Relaxed structures from a DFT study of these cases:
- an O vacancy with added 2 Cl near the interface of SiO2 on Si(001) (model 2)
- an O vacancy near the interface of SiO2 on Si(001) (model 2)

They can include metastable forms and reference structures, such as a clean host or a free molecule. Learned potentials proposed many of the starting structures, and made any amorphous part.

A periodic cell (Cl2H6O83Si167), relaxed in r2SCAN:
258
Lattice="12.1738 0 0 0 12.1738 0 0.0833 -0.0539 29.9199" pbc="T T T"
H 12.128 8.194 0.062
Si 9.085 6.977 0.22
Si 7.029 10.768 0.517
Si 4.093 5.235 0.675
O 7.854 7.946 0.662
Si 0.93 0.407 0.818
O 8.621 5.589 0.915
O 3.822 6.786 1.048
H 3.527 1.234 1.084
Si 10.062 3.012 1.083
Si 11.175 7.763 1.101
O 2.039 11.418 1.132
Si 4.908 1.769 1.209
Si 0.026 4.095 1.219
Si 10.906 11.639 1.249
Si 7.306 8.856 1.929
O 2.973 9.089 1.874
Si 6.138 0.055 2.198
Si 8.73 4.593 2.212
Si 1.128 2.328 2.296
Si 4.72 3.751 2.378
Si 3.525 7.64 2.405
Si 2.507 10.555 2.442
Si 9.912 1.146 2.466
Si 12.052 6.062 2.463
Si 10.988 9.657 2.466
Si 6.733 4.26 3.519
Si 5.579 7.987 3.486
Si 7.923 0.65 3.621
Si 9.022 9.182 3.611
Si 4.35 11.48 3.6
Si 2.949 2.983 3.682
Si 1.791 6.66 3.701
Si 10.265 5.447 3.81
Si 0.636 10.211 3.82
Si 11.638 1.797 3.863
Si 6.121 6.109 4.879
Si 3.67 1.137 4.967
Si 7.3 2.461 4.976
Si 2.381 4.818 5.043
Si 9.626 7.336 5.03
Si 4.929 9.693 5
Si 8.482 10.982 5.006
Si 10.962 3.639 5.144
Si 0.043 12.091 5.114
Si 1.214 8.412 5.158
Si 5.481 1.798 6.338
Si 4.283 5.45 6.293
Si 1.886 0.535 6.405
Si 9.105 3.008 6.409
Si 7.847 6.678 6.387
Si 11.492 7.862 6.416
Si 3.098 9.063 6.39
Si 6.696 10.334 6.388
Si 10.334 11.511 6.384
Si 0.609 4.244 6.473
Si 9.74 1.162 7.735
Si 4.868 3.626 7.699
Si 8.492 4.844 7.746
Si 3.674 7.236 7.732
Si 7.272 8.502 7.749
Si 6.082 12.149 7.729
Si 1.244 2.369 7.755
Si 12.133 6.061 7.801
Si 10.931 9.698 7.764
Si 2.468 10.885 7.754
Si 7.928 0.539 9.076
Si 11.582 1.739 9.098
Si 3.059 2.995 9.104
Si 6.676 4.214 9.098
Si 10.315 5.419 9.135
Si 1.825 6.674 9.106
Si 5.462 7.881 9.114
Si 9.105 9.076 9.102
Si 0.615 10.288 9.1
Si 4.268 11.527 9.105
Si 7.294 2.345 10.413
Si 10.946 3.556 10.444
Si 2.434 4.831 10.441
Si 3.648 1.151 10.483
Si 6.102 6.064 10.455
Si 9.725 7.271 10.468
Si 1.214 8.487 10.496
Si 4.833 9.705 10.474
Si 8.518 10.898 10.46
Si 12.19 12.092 10.488
Si 5.505 1.723 11.805
Si 9.106 2.921 11.772
Si 0.604 4.187 11.781
Si 4.273 5.449 11.784
Si 7.92 6.68 11.835
Si 11.541 7.87 11.841
Si 6.666 10.332 11.787
Si 10.359 11.448 11.834
Si 1.84 0.504 11.879
Si 3.021 9.112 11.879
Si 9.68 1.084 13.145
Si 1.247 2.382 13.149
Si 4.966 3.608 13.068
Si 8.545 4.78 13.085
Si 12.125 6 13.128
Si 7.293 8.562 13.149
Si 3.648 7.251 13.167
Si 6.02 12.07 13.233
Si 10.965 9.658 13.286
Si 2.406 10.868 13.36
Si 11.53 1.737 14.407
Si 3.194 2.965 14.393
Si 1.784 6.582 14.441
Si 6.755 4.237 14.469
Si 10.31 5.363 14.498
Si 5.49 7.915 14.484
Si 7.858 0.474 14.56
Si 9.06 9.163 14.596
Si 4.263 11.441 14.736
Si 0.573 10.203 14.773
Si 2.618 4.803 15.693
Si 9.312 7.125 15.724
Si 7.425 2.424 15.783
Si 10.983 3.52 15.849
Si 6.323 6.155 15.768
Si 12.097 0.037 15.927
Si 3.733 1.251 15.918
Si 1.136 8.175 16.034
Si 4.842 9.516 16.102
Si 8.46 10.936 16.124
O 7.833 6.637 16.369
Si 0.949 3.535 16.798
Si 1.642 1.252 16.98
Si 4.248 5.961 17.043
Si 11.199 7.469 17.086
Si 10.1 0.178 17.231
Si 5.635 1.99 17.17
Si 9.327 2.507 17.203
Si 3.223 8.168 17.328
Si 6.723 9.945 17.53
O 5.447 3.303 18.118
O 6.214 0.846 18.158
Cl 10.897 5.73 18.24
O 11.12 8.654 18.203
H 1.767 0.916 18.419
O 9.027 3.213 18.676
Si 4.402 4.369 18.742
Si 1.501 3.953 18.95
O 3.074 8.592 18.917
Si 6.079 11.651 18.993
O 3.06 3.493 19.086
Si 7.279 8.418 19.331
Cl 1.627 5.954 19.397
O 8.838 7.891 19.397
O 6.274 7.134 19.463
Si 10.187 8.782 19.521
Si 10.441 11.723 19.456
O 9.68 10.297 19.553
O 4.559 11.58 19.566
O 12.02 11.688 19.874
O 0.572 3.22 20.021
O 4.967 4.961 20.137
O 7.111 11.744 20.245
Si 8.854 3.229 20.292
Si 3.049 8.437 20.539
O 9.666 0.364 20.62
H 7.035 9.223 20.55
O 2.31 0.065 20.739
O 7.806 2.073 20.717
Si 5.432 6.416 20.666
O 11.102 8.572 20.809
Si 3.7 11.416 20.922
O 10.309 3.01 20.965
O 8.223 4.572 20.957
O 4.142 7.334 21.024
Si 8.112 0.528 21.072
O 1.561 8.146 21.098
Si 0.745 -0.02 21.151
O 3.452 9.851 21.188
Si 11.867 2.854 21.317
O 0.15 1.365 21.735
Si 0.091 7.959 21.733
O 11.847 6.404 21.843
O 6.368 6.111 21.958
O 4.558 11.943 22.181
Si 7.361 4.869 22.314
O 0.681 11.043 22.303
H 7.967 0.249 22.503
O 12.197 3.851 22.528
O 6.549 3.538 22.78
Si 12.042 5.362 23.05
O 12.197 8.707 23.179
O 8.306 5.268 23.573
Si 12.209 10.284 23.555
Si 4.615 0.106 23.753
O 4.982 1.668 23.845
O 1.224 5.833 23.766
O 10.708 10.854 23.771
Si 6.154 2.729 24.127
O 10.841 5.486 24.108
O 3.163 11.97 24.408
Si 9.461 4.882 24.646
O 5.72 11.432 24.557
O 7.41 1.92 24.77
O 9.626 3.268 24.783
O 8.216 10.721 24.786
O 0.959 10.561 24.868
O 5.62 6.399 24.99
O 6.342 8.925 24.953
Si 9.74 11.168 25.03
O 3.285 5.181 25.072
O 5.596 3.8 25.185
Si 1.71 5.422 25.233
O 9.71 0.608 25.254
Si 6.728 10.447 25.329
Si 8.883 1.992 25.447
Si 2.384 11.044 25.474
O 0.965 4.023 25.626
Si 4.793 5.129 25.571
Si 6.05 7.661 25.902
O 3.282 9.772 25.9
O 9.184 5.546 26.093
O 1.357 6.646 26.233
O 10.336 10.214 26.195
O 2.873 2.535 26.517
O 0.383 1.574 26.844
H 3.222 1.683 26.789
Si 1.321 2.923 26.763
O 7.369 7.327 26.776
O 2.165 11.885 26.849
O 4.84 7.979 26.925
O 8.747 2.267 27.033
O 6.641 10.607 26.957
O 4.785 5.24 27.181
Si 8.286 6.108 27.309
Si 3.712 9.056 27.299
O 12.012 8.489 27.481
Si 11.134 9.866 27.548
Si 1.111 7.45 27.615
Si 0.875 0.25 27.675
O 7.35 4.895 27.834
O 12.053 11.174 27.839
O 2.416 8.358 27.963
O 5.561 2.959 28.09
O 1.094 3.701 28.145
Si 5.818 4.549 28.198
O 5.474 0.345 28.254
O 4.398 10.117 28.324
Si 5.819 10.921 28.346
O 9.341 0.159 28.458
Si 8.894 1.719 28.531
O 9.198 6.668 28.528
O 10.005 9.79 28.731
O 0.943 6.293 28.755
Si 5.895 1.705 29.046
O 1.264 0.75 29.166
O 7.494 1.74 29.332
Si 1.315 4.785 29.3
O 9.891 2.655 29.39
Si 9.403 11.101 29.555
O 2.888 4.692 29.737
O 5.511 5.127 29.669

A periodic cell (Cl2H6O83Si167, charge -4), relaxed in r2SCAN:
258
Lattice="12.1738 0 0 0 12.1738 0 0.0833 -0.0539 29.9199" pbc="T T T"
H 12.072 8.182 0.035
Si 9.035 6.959 0.205
Si 6.998 10.767 0.54
O 7.839 7.98 0.626
Si 4.083 5.256 0.675
Si 0.921 0.424 0.822
O 8.533 5.59 0.905
O 3.825 6.808 1.047
H 3.494 1.27 1.059
Si 10.042 3.042 1.069
Si 11.131 7.761 1.089
O 2.027 11.427 1.121
Si 4.883 1.779 1.212
Si 0.004 4.11 1.232
Si 10.892 11.663 1.239
Si 7.305 8.863 1.941
O 2.973 9.115 1.852
Si 6.121 0.069 2.215
Si 8.718 4.607 2.222
Si 1.127 2.341 2.301
Si 4.717 3.773 2.374
Si 3.526 7.67 2.413
Si 10.969 9.675 2.446
Si 2.495 10.574 2.446
Si 9.901 1.182 2.457
Si 12.037 6.086 2.464
Si 6.731 4.283 3.519
Si 5.581 8.015 3.485
Si 7.917 0.672 3.62
Si 9.009 9.194 3.605
Si 4.329 11.511 3.61
Si 2.949 3.003 3.688
Si 1.788 6.689 3.703
Si 10.244 5.478 3.803
Si 0.618 10.229 3.817
Si 11.624 1.827 3.866
Si 6.104 6.135 4.864
Si 3.669 1.171 4.979
Si 7.298 2.491 4.969
Si 2.384 4.847 5.044
Si 9.65 7.366 5.036
Si 4.927 9.719 4.996
Si 8.483 11.003 4.998
Si 10.945 3.68 5.142
Si 0.037 12.114 5.121
Si 1.201 8.443 5.167
Si 4.282 5.489 6.302
Si 1.881 0.566 6.416
Si 5.484 1.837 6.35
Si 9.097 3.04 6.417
Si 7.85 6.708 6.375
Si 3.092 9.103 6.395
Si 6.695 10.367 6.389
Si 10.326 11.543 6.403
Si 0.601 4.274 6.477
Si 11.496 7.887 6.453
Si 6.094 0.014 7.736
Si 4.87 3.669 7.715
Si 3.667 7.274 7.742
Si 7.279 8.536 7.749
Si 9.732 1.205 7.754
Si 1.241 2.402 7.764
Si 8.496 4.883 7.751
Si 12.147 6.093 7.821
Si 10.94 9.737 7.783
Si 2.47 10.923 7.774
Si 7.92 0.579 9.106
Si 11.578 1.781 9.113
Si 3.06 3.038 9.112
Si 6.682 4.256 9.114
Si 10.316 5.459 9.143
Si 1.833 6.719 9.127
Si 5.462 7.92 9.114
Si 9.105 9.123 9.116
Si 0.616 10.337 9.121
Si 4.288 11.575 9.117
Si 3.653 1.205 10.494
Si 7.283 2.39 10.452
Si 10.945 3.604 10.464
Si 2.44 4.875 10.457
Si 6.093 6.104 10.465
Si 9.731 7.317 10.481
Si 1.218 8.536 10.518
Si 4.874 9.755 10.479
Si 8.536 10.95 10.493
Si 12.194 12.139 10.519
Si 9.113 2.954 11.8
Si 0.602 4.259 11.799
Si 4.268 5.49 11.811
Si 7.914 6.726 11.837
Si 6.703 10.359 11.835
Si 1.848 0.57 11.896
Si 5.476 1.797 11.861
Si 11.54 7.922 11.868
Si 3.047 9.193 11.861
Si 10.374 11.497 11.886
Si 8.509 4.82 13.073
Si 3.671 7.34 13.135
Si 9.726 1.144 13.207
Si 1.243 2.456 13.158
Si 4.892 3.668 13.174
Si 12.118 6.061 13.163
Si 7.367 8.59 13.215
Si 6.026 12.12 13.245
Si 10.995 9.707 13.332
Si 2.42 10.937 13.357
Si 1.792 6.779 14.404
Si 11.585 1.838 14.482
Si 3.074 3.077 14.519
Si 6.744 4.277 14.5
Si 10.261 5.375 14.485
Si 5.515 7.96 14.482
Si 7.874 0.493 14.56
Si 9.163 9.112 14.71
Si 4.261 11.524 14.746
Si 0.623 10.264 14.794
Si 2.504 5.017 15.712
Si 7.405 2.426 15.784
Si 6.339 6.206 15.797
Si 12.166 0.108 15.944
Si 10.982 3.615 15.899
Si 9.424 7.058 15.905
Si 3.669 1.315 15.971
Si 1.059 8.255 16.09
Si 4.825 9.566 16.08
Si 8.497 10.95 16.116
O 7.847 6.673 16.41
Si 0.551 4.757 17.042
Si 4.222 6.069 17.014
Si 10.121 0.237 17.156
Si 5.599 2.047 17.176
Si 9.302 2.486 17.189
Si 1.732 0.998 17.277
Si 11.401 6.797 17.313
Si 3.179 8.247 17.294
Si 6.719 9.977 17.482
O 5.441 3.431 18.016
O 6.1 0.932 18.254
H 2.122 12.119 18.253
Si 1.46 3.117 18.428
Si 4.272 4.413 18.625
Cl 10.045 5.334 18.572
O 11.449 7.77 18.645
O 8.799 2.764 18.754
O 3.035 3.362 18.82
O 3.102 8.736 18.882
O 10.337 10.089 18.861
Si 6.055 11.657 18.949
Cl 1.858 6.004 19.256
Si 7.259 8.441 19.311
Si 10.638 11.619 19.274
O 6.324 7.092 19.425
O 8.849 8.069 19.454
Si 10.378 8.608 19.481
O 4.576 11.503 19.604
O 0.627 2.917 19.812
O 12.172 11.8 19.821
O 4.86 4.935 20.057
O 7.132 11.648 20.165
Si 8.871 2.97 20.349
Si 3.002 8.388 20.466
H 6.902 9.199 20.534
Si 5.399 6.367 20.567
O 9.722 11.996 20.57
O 2.399 0.057 20.868
O 10.391 2.833 20.866
O 8.197 4.314 20.979
O 4.153 7.331 20.96
O 11.004 8.771 20.967
Si 3.743 11.32 20.965
Si 8.233 0.173 21.1
O 8.037 1.772 21.063
O 1.507 8.201 21.078
Si 0.812 -0.008 21.176
Si 11.964 2.784 21.161
O 3.43 9.775 21.219
Si 12.226 8.03 21.727
O 0.24 1.365 21.812
O 11.774 6.483 21.792
O 6.348 6.002 21.854
O 4.646 11.807 22.225
O 0.101 3.918 22.259
Si 7.298 4.75 22.255
O 0.641 11.018 22.286
H 8.078 11.866 22.474
O 6.431 3.468 22.757
Si 12.007 5.358 22.901
O 12.22 8.69 23.23
O 8.211 5.177 23.543
Si 12.193 10.273 23.553
O 1.134 5.815 23.73
Si 4.601 0.042 23.773
O 10.687 10.835 23.775
O 4.908 1.616 23.855
O 10.782 5.362 23.954
Si 6.071 2.686 24.116
O 3.135 11.904 24.386
Si 9.413 4.816 24.569
O 9.581 3.207 24.734
O 5.705 11.438 24.651
O 7.337 1.907 24.782
O 8.197 10.654 24.796
O 6.297 8.909 24.946
O 0.924 10.565 24.878
O 3.219 5.213 25.024
O 5.571 6.387 24.963
Si 9.713 11.134 25.025
O 9.64 0.572 25.242
O 5.499 3.775 25.157
Si 1.633 5.418 25.191
Si 8.825 1.96 25.43
Si 6.713 10.416 25.361
Si 4.723 5.126 25.525
Si 2.364 11.007 25.477
O 0.949 3.994 25.609
Si 6.023 7.636 25.883
O 3.266 9.72 25.872
O 9.168 5.496 26.029
O 1.281 6.635 26.207
O 10.317 10.204 26.201
O 2.896 2.502 26.578
O 7.36 7.279 26.715
O 0.439 1.574 26.813
Si 1.352 2.938 26.779
O 4.838 7.954 26.935
O 2.156 11.798 26.87
O 8.734 2.266 27.009
O 6.656 10.545 26.988
O 4.702 5.214 27.14
H 3.599 2.681 27.213
Si 8.261 6.049 27.256
Si 3.705 9.039 27.286
O 12.006 8.521 27.481
Si 1.079 7.449 27.598
Si 11.118 9.897 27.562
Si 0.902 0.253 27.671
O 7.277 4.844 27.736
O 12.013 11.223 27.831
O 2.409 8.326 27.936
O 5.409 2.952 28.076
O 1.092 3.722 28.147
O 5.507 0.337 28.228
Si 5.749 4.542 28.162
O 4.385 10.114 28.296
Si 5.821 10.906 28.366
O 9.241 0.168 28.466
Si 8.861 1.743 28.523
O 9.137 6.601 28.502
O 0.907 6.298 28.735
O 9.982 9.816 28.732
Si 5.848 1.706 29.043
O 1.269 0.762 29.161
O 7.444 1.874 29.283
Si 1.289 4.803 29.318
O 9.894 2.653 29.362
O 5.48 5.152 29.62
Si 9.363 11.117 29.577
O 2.876 4.736 29.713

A periodic cell (Cl2H6O83Si167, charge -3, net moment 1 μB), relaxed in r2SCAN:
258
Lattice="12.1738 0 0 0 12.1738 0 0.0833 -0.0539 29.9199" pbc="T T T"
H 12.089 8.172 0.043
Si 9.061 6.944 0.214
Si 7.021 10.749 0.544
O 7.855 7.953 0.635
Si 4.107 5.238 0.684
Si 0.939 0.405 0.814
O 8.563 5.568 0.903
H 3.512 1.247 1.061
Si 10.063 3.018 1.061
O 3.841 6.789 1.055
Si 11.152 7.746 1.1
O 2.045 11.411 1.125
Si 4.9 1.757 1.214
Si 0.025 4.093 1.228
Si 10.912 11.64 1.237
Si 7.318 8.841 1.942
O 2.985 9.096 1.859
Si 6.136 0.049 2.217
Si 8.734 4.585 2.219
Si 1.141 2.323 2.297
Si 4.733 3.749 2.379
Si 3.538 7.652 2.418
Si 2.509 10.556 2.449
Si 9.917 1.158 2.45
Si 12.056 6.065 2.468
Si 10.986 9.658 2.455
Si 6.746 4.266 3.522
Si 5.592 7.999 3.493
Si 7.932 0.659 3.619
Si 9.024 9.181 3.611
Si 4.343 11.494 3.615
Si 2.96 2.987 3.69
Si 1.801 6.671 3.71
Si 10.26 5.457 3.804
Si 0.633 10.214 3.822
Si 11.637 1.808 3.862
Si 6.12 6.119 4.871
Si 3.68 1.155 4.982
Si 7.309 2.474 4.974
Si 9.656 7.346 5.037
Si 4.938 9.704 5.006
Si 8.492 10.99 5.002
Si 10.958 3.657 5.145
Si 2.395 4.829 5.051
Si 0.049 12.1 5.123
Si 1.214 8.425 5.172
Si 4.294 5.477 6.305
Si 1.89 0.555 6.421
Si 5.494 1.825 6.352
Si 9.107 3.025 6.422
Si 7.86 6.691 6.381
Si 3.102 9.088 6.403
Si 6.706 10.355 6.395
Si 10.336 11.53 6.4
Si 0.61 4.257 6.481
Si 11.504 7.871 6.452
Si 6.104 0.005 7.739
Si 4.882 3.657 7.717
Si 3.676 7.26 7.749
Si 9.742 1.188 7.755
Si 1.247 2.389 7.773
Si 8.504 4.869 7.757
Si 12.15 6.074 7.825
Si 7.285 8.518 7.75
Si 10.938 9.721 7.779
Si 2.477 10.91 7.777
Si 7.933 0.567 9.109
Si 11.579 1.772 9.121
Si 3.068 3.035 9.112
Si 6.692 4.24 9.122
Si 1.838 6.704 9.131
Si 5.473 7.904 9.121
Si 9.108 9.104 9.12
Si 0.611 10.331 9.114
Si 4.296 11.565 9.118
Si 10.32 5.447 9.155
Si 3.674 1.206 10.486
Si 7.311 2.378 10.459
Si 10.945 3.592 10.479
Si 2.441 4.862 10.47
Si 6.101 6.086 10.476
Si 9.726 7.303 10.496
Si 1.202 8.527 10.501
Si 4.885 9.745 10.48
Si 8.533 10.93 10.492
Si 12.191 12.128 10.519
Si 9.125 2.947 11.834
Si 0.597 4.251 11.813
Si 4.278 5.467 11.821
Si 3.03 9.193 11.824
Si 1.856 0.589 11.867
Si 5.507 1.777 11.853
Si 7.913 6.707 11.861
Si 11.536 7.925 11.874
Si 6.711 10.338 11.85
Si 10.363 11.48 11.881
Si 8.52 4.814 13.119
Si 3.629 7.339 13.098
Si 9.734 1.116 13.219
Si 1.249 2.448 13.166
Si 4.939 3.635 13.173
Si 12.08 6.055 13.17
Si 7.364 8.569 13.237
Si 10.96 9.698 13.342
Si 2.449 10.961 13.305
Si 6.055 12.114 13.257
Si 1.772 6.741 14.384
Si 5.441 7.979 14.438
Si 11.602 1.801 14.493
Si 3.111 3.041 14.498
Si 10.261 5.386 14.549
Si 7.89 0.493 14.6
Si 6.757 4.263 14.551
Si 0.63 10.362 14.708
Si 4.271 11.518 14.733
Si 9.165 9.025 14.753
Si 2.558 4.984 15.663
Si 6.24 6.245 15.751
Si 7.435 2.422 15.862
Si 10.92 3.553 15.881
Si 1.224 8.416 15.943
Si 12.206 0.118 16.003
Si 3.68 1.286 15.975
Si 9.365 6.916 16.083
Si 4.861 9.588 16.087
Si 8.52 10.908 16.104
O 7.653 6.973 16.246
Si 0.755 4.134 16.811
Si 4.176 6.055 17.035
Si 11.449 7.66 17.075
Si 10.152 0.132 17.2
Si 5.584 2.018 17.185
Si 9.343 2.434 17.281
Si 3.229 8.264 17.283
Si 1.855 0.789 17.393
Si 6.748 10.008 17.504
Cl 9.267 5.505 17.846
O 5.313 3.383 18.038
O 10.954 8.878 18.079
H 2.266 11.736 18.141
O 6.062 0.948 18.314
Si 1.524 2.866 18.529
Cl 0.231 6.422 18.554
Si 4.254 4.415 18.694
O 9.008 2.854 18.857
O 3.026 8.605 18.896
Si 6.109 11.676 19.009
O 2.915 3.561 19.073
Si 7.221 8.46 19.309
O 6.295 7.108 19.412
Si 10.532 11.756 19.418
O 8.795 8.019 19.472
Si 10.169 8.864 19.487
O 9.737 10.381 19.742
O 4.632 11.427 19.658
O 0.469 2.901 19.78
O 12.117 11.73 19.848
O 4.881 4.96 20.096
O 7.205 11.781 20.212
Si 8.892 3.11 20.445
O 9.774 0.505 20.518
Si 3.019 8.379 20.495
H 6.86 9.229 20.529
Si 5.434 6.392 20.597
O 11.174 8.52 20.679
O 2.386 0.082 20.82
O 8.19 4.486 20.971
O 4.173 7.342 20.968
O 1.584 7.881 21.033
Si 3.718 11.325 20.973
Si 8.257 0.426 21.113
O 7.904 2.002 21.119
O 10.37 3.092 21.114
Si 0.801 -0.028 21.167
Si 11.947 2.791 21.225
O 3.29 9.795 21.218
Si 0.092 7.86 21.637
O 0.194 1.331 21.795
O 11.775 6.337 21.798
O 6.359 6.085 21.903
O 4.609 11.772 22.242
O 0.305 3.854 22.317
Si 7.324 4.838 22.301
O 0.686 10.995 22.274
H 8.237 12.037 22.464
O 6.45 3.564 22.811
Si 12.08 5.274 22.954
O 12.209 8.639 23.075
Si 12.221 10.2 23.504
O 8.276 5.232 23.566
Si 4.61 0.038 23.786
O 4.941 1.613 23.804
O 1.179 5.836 23.759
O 10.721 10.771 23.755
O 10.855 5.262 23.995
Si 6.09 2.691 24.119
O 3.147 11.902 24.408
Si 9.451 4.79 24.595
O 5.727 11.427 24.64
O 9.571 3.178 24.731
O 7.348 1.877 24.758
O 0.976 10.438 24.822
O 8.219 10.627 24.762
O 6.317 8.892 24.943
O 3.263 5.219 25.039
O 5.631 6.35 24.981
Si 9.739 11.097 25.002
O 9.662 0.538 25.21
O 5.503 3.73 25.201
Si 1.68 5.417 25.217
Si 6.737 10.4 25.348
Si 8.832 1.919 25.419
Si 2.379 10.953 25.462
O 1.005 3.983 25.61
Si 4.762 5.107 25.552
Si 6.066 7.617 25.888
O 3.315 9.694 25.863
O 9.219 5.47 26.054
O 1.314 6.628 26.23
O 10.336 10.171 26.184
O 2.923 2.454 26.609
O 7.412 7.272 26.711
O 0.463 1.565 26.808
Si 1.386 2.922 26.786
O 2.126 11.736 26.847
O 4.878 7.931 26.939
O 8.737 2.217 26.999
O 6.692 10.54 26.974
H 3.637 2.687 27.213
O 4.73 5.205 27.164
Si 8.3 6.038 27.267
Si 3.745 9.021 27.284
O 12.037 8.517 27.492
Si 1.112 7.447 27.618
Si 11.126 9.88 27.558
Si 0.903 0.233 27.662
O 7.308 4.839 27.745
O 11.991 11.225 27.827
O 2.445 8.323 27.942
O 5.439 2.943 28.089
O 1.117 3.72 28.144
O 5.543 0.324 28.226
Si 5.783 4.532 28.182
O 4.423 10.102 28.287
Si 5.858 10.894 28.358
O 9.255 0.145 28.472
Si 8.877 1.72 28.522
O 9.172 6.593 28.512
O 9.987 9.791 28.724
O 0.944 6.295 28.755
Si 5.873 1.691 29.049
O 1.29 0.732 29.151
O 7.468 1.86 29.295
Si 1.32 4.792 29.322
O 9.912 2.637 29.353
O 5.514 5.138 29.641
Si 9.381 11.092 29.578
O 2.906 4.713 29.717
